1. α-cristobalite SiO₂(101) with a single-silanol surface concentration of 4.9 × 10¹⁴ cm⁻², reaction Y-O-H* + Ti(OMe)4 → Y-O-Ti(OMe)3* + MeOH (next cycle's ligand exchange; following O-H* + YCp3 → O-Y(C5H5)2* + CpH and then O-Y(C5H5)2* + H2O → O-Y(C5H5)(OH)* + CpH and then O-Y(C5H5)(OH)* + H2O → O-Y(OH)2* + CpH; the grafted Y is bonded to three O and one OH of the surface), 1.63 nm² cell: r2SCAN+rVV10 (remark: a surface group had already gained or lost an atom, unlike in the equation; the reference surface relaxed to a lower form; the starting fragment isn't quite the equation's; charges from the smooth valence density) QTAIM charge on the reacting H atom at the transition state 0.64 e, QTAIM charge on the reacting Ti atom at the transition state 2.23 e
2. surface reaction CH₃NH_ads → CH₃_ads + NH_ads on NiAl(100), Al termination: rev-vdW-DF2 (remark: not checked against measurements) energy of reaction with all species adsorbed separately -0.37 eV
3. GaSb (F-43m) with P on 3.12% of the Sb sites (5.5×10²⁰ cm⁻³), periodic array of neutral dopants, at the undoped r2SCAN+rVV10 lattice, no spin-orbit coupling: LAK on r2SCAN geometries (remark: not checked against measurements) dopant-induced shift of the lowest CBM sublevel -0.171 eV, fraction of conduction-band-edge spectral weight in the lowest of the split levels 64 %, energy of the second-lowest split conduction-band-edge level in the doped crystal relative to the undoped edge 0.095 eV, CB-edge spectral weight in the 2nd-lowest split level 33 %
4. gas-phase reaction La(Me-amd)3 + H2O → La(OH)(Me-amd)2 + HMe-amd, Me-amd: N,N'-dimethylacetamidinato: transition-state theory on PBE0-D3(BJ) (remark: not checked against measurements; the saddle lies below the separated products; the reactants first form a complex; the barrier from the reactants' complex may be much higher) log10(k_obs/s⁻¹) under pseudo-first-order conditions, 100 Pa co-reactant, 400 °C 6.3
5. bilayer with HfSe₂ below and SnSSe above, AbC BaC stacking, SnSSe layered S-Sn-Se from the bottom, sites lettered from the bottom, anions in capitals, strained to a common lattice: r2SCAN+rVV10 (remark: not checked against measurements) energy difference relative to the AbC AcB stacking configuration 7.93 meV per unit cell, interlayer distance between facing atomic planes 3.132 Å, change in electrostatic potential from the bottom vacuum to the top vacuum 203.8 mV, rigid-layer shear mode frequency 13.1 1/cm, layer-breathing mode (LBM) frequency for rigid layers 27.6 1/cm, areal density of electrons transferred from the bottom to the top layer 3.30 ×10¹² cm⁻²
6. Zn4SeS3 [P-43m], Mo on Zn's site, an ordered alloy: r2SCAN with HSE06 band edges (remark: less sure for a partly filled d or f shell; the host's gap may be too narrow) transition level ε(2+/+) measured from the VBM 1.18 eV, transition level ε(2+/+) measured down from the CBM 1.85 eV, transition level ε(+/0) measured from the VBM 1.88 eV, transition level ε(+/0) measured down from the CBM 1.16 eV, transition level ε(0/−) measured from the VBM 2.59 eV, transition level ε(0/−) measured down from the CBM 0.44 eV
7. gaseous Cr(CO)5(CNMe), name: pentacarbonyl(methyl isocyanide)chromium: r2SCAN-D4//ωB97X-D3(BJ) (remark: not checked against measurements; the double hybrid and the other functionals disagree) adiabatic IE 7.72 eV
8. NH2 adsorbed on bare diamond(100), with symmetric dimers (2×1), coverage 0.99 per nm², intact: rev-vdW-DF2//r2SCAN+rVV10 (remark: the same calculation in r2SCAN+rVV10 missed its lab check) energy of adsorption, negative when adsorption is favorable -3.56 eV
9. β-Si₃N₄(0001) with 6.0 surface NH₂ and 6.0 surface NH species per square nanometre, reaction N-MoF5* + N2H4 → N-MoF4(NHNH2)* + HF (co-reactant's ligand exchange; following N-H* + MoF6 → N-MoF5* + HF; the grafted Mo is bonded to one N of the surface; one surface proton has also moved), 1.50 nm² cell: r2SCAN+rVV10 (remark: this method missed its lab check on barriers; a higher saddle may lie on the way; the saddle covers only a later part of the step; the saddle covers only part of the step) reverse activation energy from the adsorbed products 0.46 eV
10. reaction Ni(tmeda)Cl2* → Ni(CH3N(CH2)CH2CH2N(CH3)CH3)Cl2* + H* on Al-terminated Ni2Al3(10-11), tmeda: tetramethylethylenediamine: harmonic transition-state theory on r2SCAN+rVV10//rev-vdW-DF2 (remark: the same calculation in rev-vdW-DF2 missed its lab check on barriers; may be bound too weakly, as this method favours another spin; it probably has a faster way to split) log10 of the forward rate constant in s⁻¹ at 200 °C -0.4, log10 of the forward rate constant in s⁻¹ at 300 °C 1.9, log10 of the forward rate constant in s⁻¹ at 400 °C 3.5, log10 of the reverse rate coefficient in s⁻¹ per surface site at 300 °C, for unit coverages of the reacting species -1.7, log10 of the reactive uptake coefficient per gas-surface collision at T = 300 °C 0.0
11. 4H-SiC [P63mc], N on C's site next to a vacancy of Si, on the hexagonal site of C and the quasi-cubic site of Si, net spin 1 μB at charge -2 and 0 μB at charge -3: HSE06 ΔQ in the one-dimensional configuration coordinate diagram (-2/-3) 0.74 amu^½ Å, maximum displacement of any atom between the q = -2 and q = -3 geometries 0.07 Å
12. IrSi [Pnma], Fe migration by the interstitial mechanism, axes b < a < c: r2SCAN (remark: not checked against measurements) diffusion barrier along [010] 1.84 eV, barrier to migration parallel to the (100) plane 1.90 eV, 3D migration barrier 2.04 eV, highest saddle-point energy along the Fe diffusion path relative to bulk Fe 3.31 eV
13. antiparallel-stacked bilayer of ZnBr₂ in the CdI₂ structure on GaSe, AbbA BaC configuration, sites lettered from the bottom, anions in capitals, strained to a common lattice: optB86b-vdW (remark: not checked against measurements; sensitive to the choice of valence shells) interlayer distance between facing atomic planes 3.265 Å
14. reconstructed C54 TiSi₂(001) slab with 15.3 O per nm² adsorbed, removal of one surface atom as Ti(g), 1.57 nm² cell: RPBE//r2SCAN+rVV10 (remark: not checked against measurements; a rebuilt layer, which a real surface needn't reach; an upper bound) removal energy at the easiest site found, with any ligands taken from the surface 6.45 eV
15. hexagonal La₂O₃ [No. 164], Hf on the La site next to a vacancy on the La sublattice, charge +1, spin 1/2, about C1 symmetry, nucleus: O with 1 O at 1.33 Å and 5 La at 2.75 to 2.95 Å, 1.33 Å from the atom with the most spin: r2SCAN on HSE06 geometries (remark: a lower, rearranged state exists; the sign means little, as η is near 1) ¹⁷O NQCC -13.7 MHz
16. bare, distorted (100) surface of cubic TaN, Br atom (bonded to Ta of the surface; one of 2 alike) of reacted Br2 (split into 2 × Br (on Ta)), coverage 0.65 per nm²: r2SCAN ΔSCF on r2SCAN+rVV10 geometries (remark: its lab check passed, but had no case like this; the thin slab distorts; the surface is metastable, as it has a lower form; the slab is probably too thin, so it may be 0.4 eV off; other products may be lower) Br 3d5/2 core-level binding energy (CLBE, Fermi-level reference, aligned to one measured peak) 68.71 eV
17. amorphous phase of GeS₂, reaction S-S + HBr → S-Br + H-S of one molecule with one S-S bond, at one 2.05 Å bond picked for a low transition state, with the attacked S bonded to 1 S and 1 Ge, and the leaving S to 1 S and 1 Ge at an angle of 101° to the bond, with the molecule beside it, before it reacts: r2SCAN+rVV10 (remark: a learned potential made the glass) Bader effective charge of the S being attacked -0.30 e, Bader effective charge of the departing S atom -0.32 e, Bader charge q of the Br from the incoming molecule -0.24 e, QTAIM charge of the transferred H atom 0.19 e
18. gaseous Sb(OEt)2, name: diethoxoantimony: G0W0@ωB97X-D3(BJ)//ωB97X-D3(BJ) (remark: not checked against measurements) electron binding energy of occupied level 1, numbered downward from the highest with degenerate levels taken together 7.6 eV, electron binding energy of occupied level 2, numbered downward from the highest with degenerate levels taken together 9.8 eV, electron binding energy of occupied level 3, numbered downward from the highest with degenerate levels taken together 10.3 eV, electron binding energy of occupied level 4, numbered downward from the highest with degenerate levels taken together 10.4 eV, electron binding energy of occupied level 5, numbered downward from the highest with degenerate levels taken together 10.9 eV, electron binding energy of occupied level 6, numbered downward from the highest with degenerate levels taken together 11.0 eV
19. the reaction Al(CH3CH(CH2)CH3)3I* → Al(CH3CH(CH2)CH3)3* + I* on Al/Cu-terminated θ-CuAl2(101): r2SCAN+rVV10//rev-vdW-DF2 (remark: this method puts whole depositions too far uphill) energy of reaction with all species adsorbed separately -0.28 eV
20. clean (111) surface of aluminum, band of the C-C stretch of CH bonded to two C (mixed with the bend of CH bonded to Al and two C; bend of CH bonded to two C and Ru; the 4th highest in wavenumber of 4 such; one mode per cell) at the reacting site after the step RuCp2 → Ru(C5H5)* + C5H5*, 1.1 nm² cell: PBEsol (remark: such values missed their lab check in r2SCAN+rVV10; the product may have lower forms) band position (harmonic approximation) 996 1/cm
21. monoclinic ZrO₂ [No. 14], Bi on the Zr site, net spin 1 μB at charge 0 and 0 μB at charge -1: HSE06 (remark: one charge is never the lowest (negative U); such energies were too low in their lab check) photon energy of vertical emission on electron capture at charge 0, if radiative 2.50 eV, vertical photoionization energy for electron emission from charge state -1 4.29 eV
22. wurtzite AlN [P63mc], Ga on Al's site next to a vacancy of N, charge -2, spin 1/2, about Cs symmetry, nucleus: Al with 4 N at 1.86 to 1.90 Å, 5.25 Å from the atom with the most spin, mean of 2 alike: HSE06 (remark: the isotropic part lacks core polarization) isotropic ²⁷Al HFCC 26.4 MHz, b(²⁷Al) = (A∥ − A_iso)/2 1.61 MHz
23. amorphous In-Zn oxide (In:Zn = 5:1), O atom (bonded to 3 In; 2.69 Å from the defect) at two interstitial H from a split H2 (charge 0; as one H on metal and a hydroxyl; the metals nearest to either H are In at 1.8 Å, Zn at 2.3 Å, In at 2.6 Å, In at 2.8 Å and In at 3.2 Å): HSE06 on r2SCAN geometries (remark: such values missed their lab check; a learned potential made the glass) ¹⁷O C_Q 3.13 MHz
24. gaseous MnCp(CO)(SMe2)⁺, sextet, cation of: carbonyl(cyclopentadienyl)(dimethyl sulfide)manganese: ωB97X-D3(BJ) (remark: a ground state's spin is unsure) Hirshfeld charge on Mn 0.38 e, charge on the Cp moiety from Hirshfeld population analysis 0.02 e, net Hirshfeld charge on coordinated CO 0.21 e, q_Hirshfeld(SMe₂) 0.40 e, Mn Hirshfeld spin population 4.53, Hirshfeld ρ_spin(Cp) 0.29
25. surface reaction CH₃CH₂OH_ads → CH₂CH₂OH_ads + H_ads on Ru(0001) with 2.0 × 10¹⁴ cm⁻² of preadsorbed CH₂CHCHCH₂, 1.02 nm² cell: harmonic transition-state theory on r2SCAN+rVV10//rev-vdW-DF2 (remark: the same calculation in rev-vdW-DF2 missed its lab check on clean surfaces' barriers) log10 of the forward rate constant in s⁻¹ at 200 °C 5.4, log10 of the forward rate constant in s⁻¹ at 300 °C 6.5, log10 of the forward rate constant in s⁻¹ at 400 °C 7.4, log10 of the reverse rate coefficient in s⁻¹ per surface site at 300 °C, for unit coverages of the reacting species 4.4
26. hexagonal MoC [No. 187], vacancy-assisted Cd migration, on C's site, paired with a vacancy of C: optB86b-vdW on r2SCAN geometries (remark: not checked against measurements; the host rearranges differently round the pair and the lone vacancy) impurity–vacancy binding energy (positive if attractive) 0.59 eV
27. CoH(PF₃)₄* dissociation to Co(PF₃)₄* and H* on the Co/Si-terminated CoSi(100) surface at a preadsorbed I coverage of 3.8 nm⁻², 1.56 nm² cell: harmonic transition-state theory on RPBE//rev-vdW-DF2 (remark: the search may have missed a lower arrangement of the layer; may be too fast, as any rise to the separated fragments isn't counted; the reactant is unbound in this method, so this means little) log10 of the forward rate constant in s⁻¹ at 200 °C -1.4, log10 of the forward rate constant in s⁻¹ at 300 °C 1.0, log10 of the forward rate constant in s⁻¹ at 400 °C 2.7
28. a-In-Zn-O (cation ratio In:Zn = 1:5), In atom (bonded to 5 O; 3.64 Å from the defect) at an O vacancy (charge 0; the missing O was bonded to 1 In and 3 Zn; nearest metals Zn at 1.7 Å, Zn at 1.7 Å, Zn at 1.7 Å, In at 2.5 Å and In at 3.4 Å): r2SCAN (remark: not checked against measurements; a learned potential made the glass; with the core hole its sign may differ) initial-state In 1s core-level shift (CLS) from the mean In binding energy in the defect-free film 0.03 eV, In 1s binding energy shift in the initial-state approximation, relative to the same atom without the defect 0.05 eV
29. m-HfO₂, C on the O site next to La on the Hf site, on the O site with 3 Hf neighbours at a mean 2.08 Å, net spin 0 μB at charge +3 and 1 μB at charge +2: DD-r2SCAN (remark: it has rearranged away from the named sites; such barriers missed their lab check, and real ones can be far lower) Marcus electron-capture barrier, q = +3 0.49 eV
30. amorphous InGaZnO_x (In/Ga/Zn molar ratio 5/1/3), Ga atom (with a share of the trapped electrons; neighbours O at 1.81, 1.86 and 1.89 Å; nearest metal In at 2.66 Å; 2.52 Å from the defect) at an O vacancy holding one H (charge -1; as H on metal; the missing O was bonded to 1 In, 1 Ga and 1 Zn; nearest metals Zn at 1.5 Å, In at 2.1 Å, Ga at 2.5 Å, Zn at 3.3 Å and Zn at 3.4 Å): r2SCAN (remark: not checked against measurements; a learned potential made the glass; it may ionize in a larger cell; metals trap two of the electrons, and in HSE06 such forms are almost never as stable as charge +1; without the cell's charged background, about 0.2 eV higher per unit of positive charge; with the core hole its sign may differ) initial-state Ga 1s core-level shift (CLS) from the mean Ga binding energy in the defect-free film -0.16 eV, Ga 1s binding energy shift in the initial-state approximation, relative to the same atom without the defect 0.27 eV
31. interstitial H in amorphous In-Ti-O with an In/Ti atomic ratio of 5/1, 155-atom sample no. 4: HSE06 (relaxed in HSE06) + transition-state theory with r2SCAN prefactors (remark: a learned potential made the glass; the activation energy is too high, to judge by measurements on In-Ga-Zn oxides) diffusion activation energy of the defect (charge state +1, 100–400 °C) 0.97 eV, log10 of the Arrhenius prefactor of the diffusivity in cm²/s for charge +1 between 100 and 400 °C -1.7
32. the reaction Pt(CH3)3Cp(g) + 16 N2O(g) → Pt(s) + 8 CO2(g) + 7 H2(g) + 16 N2(g): RPBE//rev-vdW-DF2 (remark: this method missed its lab check, putting depositions too far uphill) reaction energy from total electronic energies -38.02 eV, reaction free energy at 200 °C with each gas at 1 bar -48.81 eV, reaction free energy at 300 °C with each gas at 1 bar -50.67 eV, reaction free energy at 400 °C with each gas at 1 bar -52.57 eV